With a collision-limit estimate on PBE0-D3(BJ), we obtain for the gas-phase reaction YCp2(nPr) → YCp2 + nPr (remark: not checked against measurements) a log10 of an upper bound on the high-pressure rate constant in s⁻¹ (200 °C) of -9.6, a log10 of an upper bound on the high-pressure rate constant in s⁻¹ (300 °C) of -4.4 and a log10 of an upper bound on the high-pressure rate constant in s⁻¹ (400 °C) of -0.7. Calculations on defect complex of an oxygen vacancy and an added sulfur atom near the a-HfO₂/a-In₃GaZn₂O₈ heterointerface (0.1 Å into the a-HfO₂ from interface 1) with r2SCAN meta-GGA (remark: one site in one model; a metastable level in HSE06; the glass itself may hold the carrier; includes a wider rearrangement of the stack; the same calculation in HSE06 missed its lab check) yield a transition level above valence band of amorphous In3GaZn2O8 (+4/+3) of 0.69 eV and a transition level above valence band of amorphous In3GaZn2O8 (+3/+2) of 0.45 eV. With r²SCAN+rVV10, we obtain for the etch step *RhF + *F → RhF2(g) (the Rh is an adatom, and takes F from the terrace) on Rh(111) with its terrace covered by 9.1 F per nm² (0.99 nm^2 surface supercell) (remark: another form of the site takes a further ligand with no barrier; r2SCAN+rVV10's magnetism here may be an artefact) a zero-point correction to the activation barrier of -0.01 eV. Calculations on the saddle point for the gas-phase RhCl(CO)₂ + H₂O₂ → Rh(OOH)(CO)₂ + HCl protonolysis reaction (singlet reaction channel) with ωB97X-D3(BJ) yield a magnitude of the imaginary frequency of 74 cm-1 and a total Hirshfeld charge on the first reactant's atoms of 0.11 e. Calculations on the reaction acac* + CH3OH* → Hacac* + CH3O* on Ru(10-15) (Hacac: acetylacetone (enol), acac: acetylacetonate) with harmonic transition-state theory on r²SCAN+rVV10//rev-vdW-DF2 (remark: the same calculation in rev-vdW-DF2 missed its lab check on barriers) yield a log10 of the backward rate constant in s⁻¹ (300 °C, per site at unit coverages) of 8.2. With detailed balance with unit sticking on r²SCAN+rVV10//rev-vdW-DF2, we obtain for Hacac/Mo(321) (Hacac: acetylacetone (enol)) (remark: the same calculation in rev-vdW-DF2 missed its lab check on binding energies) a log10 of the desorption rate constant in s⁻¹ (200 °C) of -16.2, a log10 of the desorption rate constant in s⁻¹ (300 °C) of -10.1 and a log10 of the desorption rate constant in s⁻¹ (400 °C) of -5.9. With HSE06 hybrid DFT, we obtain for Au replacing Hf (Au_{Hf}) in m-HfO₂ (total spin moment of 1 μB in the 0 charge state and 0 μB in the -1 charge state) (remark: one charge is never the lowest (negative U); such energies were too low in their lab check) a vertical emission energy if radiative (electron capture at charge 0) of 3.12 eV. With HSE06 ΔSCF on r²SCAN geometries, we obtain for the metal atom (of those within 4 Å) whose 1s level changes most at an O vacancy (charge +2) in non-crystalline In–Ga–Zn oxide with [In]:[Ga]:[Zn] = 4:2:3 (remark: not checked against measurements; a learned potential made the glass; some sites aren't minima in HSE06; some sites include a lasting rearrangement of the glass) a scatter (1σ) of the core-level Zn 2p binding-energy shift (over 11 sites where that is Zn) of 0.39 eV. With r2SCAN meta-GGA, we obtain for an O atom (bonded to 3 Ga; 2.31 Å from the defect) at interstitial H (charge -1; as a hydroxyl; nearest metals Ga at 2.4 Å, Ga at 2.7 Å, In at 2.7 Å, Ga at 2.9 Å and Ga at 3.6 Å) in amorphous InGaO_x (In/Ga = 1/5) (remark: such values missed their lab check; a learned potential made the glass; metals trap two of the electrons, and in HSE06 such forms are almost never as stable as charge +1; includes a lasting rearrangement of the glass) a quadrupole coupling C_Q of ¹⁷O of -4.63 MHz and a field-gradient asymmetry η of 0.76. With DFT-LDA, we obtain for rutile TiO2 with 2 Al for Ti and 1 O vacancy in 8 formula units (lowest arrangement found, (110) film at -2% biaxial strain, space group Cm, the ideal rutile cell's axes a ≤ b) (remark: the same calculation in r2SCAN+rVV10 missed its lab check; r2SCAN+rVV10 missed a lab check of how strain shifts anatase's soft mode; undoped rutile TiO2 comes out much too soft) a soft-mode frequency along a of 271 cm-1, a soft-mode frequency along b of 271 cm-1, a soft-mode frequency along c of 196 cm-1, a soft-mode share of the ionic permittivity along a of 0.17, a soft-mode share of the ionic permittivity along b of 0.17 and a soft-mode share of the ionic permittivity along c of 0.13. Calculations on the surface reaction Ta(NH₃)Cl₃(a) → Ta(NH₂)Cl₃(a) + H(a) on the N termination of ε-TaN(101̄1) with r²SCAN+rVV10//rev-vdW-DF2 (remark: the same calculation in rev-vdW-DF2 missed its lab check; further bonds break past the saddle) yield an activation barrier from the adsorbed reactant of 0.71 eV. Calculations on rupture of the silicon–oxygen bond of the low-k organosilicate model compound Si(CH₃)(OH)₂-OSiH₃ by the combined action of HF and H₃O⁺ in an aqueous medium (3 extra explicit H2O, [preassociated etchant] = 1 M, associative mechanism) with PBE0-D3(BJ)/SMD//B3LYP-D4 (remark: this method missed its lab check; in ωB97M-V/SMD it lies below a neighboring minimum, so is no barrier from that side) yield a Gibbs energy of the third transition state relative to the separated reactants (Si-O breaks and H transfer, 25 °C) of 45.6 kJ/mol. Calculations on Si–Cl cleavage of SiCl(OH)₂-Cl by F⁻ (in water) (1 M etchant, 3 more waters treated explicitly, associative channel) with DLPNO-CCSD(T)/CBS//B3LYP-D4 plus ωB97M-V/SMD solvation (remark: this method missed its lab check) yield a Gibbs energy of the reactant complex relative to the separated reactants (25 °C) of 6.2 kJ/mol, a Gibbs energy of the first transition state relative to the separated reactants (Si-F forms, 25 °C) of 35.3 kJ/mol, a Gibbs energy of the intermediate relative to the separated reactants (adduct, 25 °C) of -28.3 kJ/mol, a Gibbs energy of the second transition state relative to the separated reactants (Si-Cl breaks, 25 °C) of -22.8 kJ/mol and a Gibbs energy of the product complex relative to the separated reactants (25 °C) of -75.3 kJ/mol. Calculations on the reaction O-H* + WF6 → O-WF5* + HF (first ligand exchange) on hexagonal wurtzite ZnO(0001) surface hydroxylated with 5.6 bridge-bonded OH per nm² (periodic surface cell, 1.08 nm²) with transition-state theory on rev-vdW-DF2//r²SCAN+rVV10 (remark: r2SCAN+rVV10 missed its lab check on barriers; a higher saddle may lie on the way; a more strongly bound state lies off this path; other bonds change too; the polar slab has an unscreened field) yield a log10 of the rate constant of crossing the barrier in s⁻¹ (from the adsorbed state, 100 °C) of -8.2, a log10 of the rate constant of crossing the barrier in s⁻¹ (from the adsorbed state, 200 °C) of -4.0, a log10 of the rate constant of crossing the barrier in s⁻¹ (from the adsorbed state, 300 °C) of -1.3 and a log10 of the rate constant of crossing the barrier in s⁻¹ (from the adsorbed state, 400 °C) of 0.7. Calculations on the etch step HF(g) → F (on 1 In and 1 Zn) + H (on 1 O) (HF splitting its H-F bond, starting over In and O) on amorphous InGaZnO₄ at zero adsorbate coverage (1.16 nm^2 surface supercell) with r²SCAN+rVV10 (remark: one patch of a glass that a learned potential made) yield a zero-point correction to the adsorption energy before reaction of 0.06 eV and a zero-point correction to the reaction energy (from the separated reactants to the product) of 0.11 eV. Calculations on the reaction O-H* + CoCp2 → O-Co(C5H5)* + CpH (CoCp2 = bis(cyclopentadienyl)cobalt) on amorphous SiO2 with 4.1 OH per nm² (1.45 nm² cell, gas at 10 Pa) with transition-state theory on optB88-vdW//r²SCAN+rVV10 (remark: not checked against measurements; its electronic state is in doubt; one patch of a glass that a learned potential made; other bonds change too; the slab has a lower form) yield a Arrhenius activation energy of desorption of the gaseous product (250 °C) of 1.43 eV and a log10 of the rate constant of desorption of the gaseous product in s⁻¹ (250 °C) of 4.9. With LAK + defect scattering theory, we obtain for Cu on Si's site in NiSi (Pnma) (remark: not checked against measurements) a residual resistivity in the dilute limit (averaged over directions) of 6.51 μΩ cm per at.%. With r²SCAN with HSE06 band edges, we obtain for Si replacing O (Si_{O}) in ferroelectric TaLiO₃ (R3c) (remark: a further charge may be stable) a highest stable charge of 6 e and a lowest stable charge of -2 e. With ωB97M-V/SMD//B3LYP-D4 with 12 explicit outer waters and a learned potential's vibrations, we obtain for the aqueous conversion of [In(C5H7O2)(OH)(H2O)3]⁺ (octahedral, singlet, ligand bound by 2 carbonyl O) to [In(C5H7O2)(OH)(H2O)4]⁺ (capped trigonal prismatic, singlet, ligand bound by 2 carbonyl O) (balanced by liquid water; ligand, in any protonation state: acetylacetonate) (remark: not checked against measurements; unsure by about 10 kJ/mol) a standard Gibbs energy change at 25 °C of 22.0 kJ/mol. With PBEsol (partly with r²SCAN force constants) + T-matrix and Boltzmann transport, we obtain for a substitutional B impurity (B_{Ge}) in α-Ge (charge state -1, free-carrier scattering neglected, defect concentration 1 × 10²⁰ cm⁻³) (remark: the same calculation in r2SCAN missed its lab check on dopants that give free carriers; from a small supercell, whose images affect the defect strongly; the host's gap nearly or wholly closes in this functional) a mean phonon-defect scattering rate from the mass change alone (0.5 THz) of 0.0098 ns⁻¹, a mean phonon-defect scattering rate from the mass change alone (1 THz) of 0.16 ns⁻¹, a mean phonon-defect scattering rate from the mass change alone (1.5 THz) of 1.1 ns⁻¹, a mean phonon-defect scattering rate from the mass change alone (2 THz) of 6.1 ns⁻¹, a mean phonon-defect scattering rate from the mass change alone (3 THz) of 32 ns⁻¹ and a mean phonon-defect scattering rate from the mass change alone (4 THz) of 8.5 ns⁻¹. Calculations on W(CO)6 adsorbed on a full inhibitor layer of aniline (bound by aniline + OH* → C6H6N* + H2O; 4.5 per nm²) on a-Al₂O₃ (7.2 OH/nm²) (lateral cell area 1.11 nm², under 10 Pa of gas) with transition-state theory on ωB97M-V//r²SCAN+rVV10 (remark: not checked against measurements; one patch of a glass that a learned potential made; the slab has a lower form; with estimated vibrations) yield a log10 of the equilibrium fractional coverage by the intact molecule, ignoring reactions (250 °C) of -9.6. Calculations on the reaction Ir(cyclo[CCHCHCHCH])(C2H4)2* → Ir(C2H4)2* + cyclo[CCHCHCHCH]* on Si-terminated IrSi(011) (axes b < a < c) with harmonic transition-state theory on rev-vdW-DF2 (remark: this method missed its lab check on barriers) yield a log10 of the forward rate constant in s⁻¹ (200 °C) of 3.1, a log10 of the forward rate constant in s⁻¹ (300 °C) of 4.9, a log10 of the forward rate constant in s⁻¹ (400 °C) of 6.1 and a log10 of the backward rate constant in s⁻¹ (300 °C, per site at unit coverages) of 2.3. With r²SCAN+rVV10, we obtain for a substrate-free ZrO₂ film 4 cation layers thick, cut parallel to the (001) plane of the antipolar Pbca crystal (indexed with a = 10.1 Å, b = 5.3 Å, c = 5.1 Å, no adsorbates) (remark: the same calculation in HSE06 missed its lab check; it may have no barrier to the lower form; only metastable; the k-mesh can miss a band edge) an ionisation energy (from the bulk band edge, mean of both faces) of 7.31 eV. Calculations on interstitial La (Laᵢ) in hafnon (HfSiO₄) (minimum-energy geometry along the jump path) with HSE06 hybrid DFT (remark: not checked against measurements) yield a lowest principal value of the elastic dipole (positive if it expands the crystal) (charge +3, Fermi level at the valence band top) of 28.8 eV, a middle principal value of the elastic dipole (positive if it expands the crystal) (charge +3, Fermi level at the valence band top) of 29.8 eV and a highest principal value of the elastic dipole (positive if it expands the crystal) (charge +3, Fermi level at the valence band top) of 50.5 eV.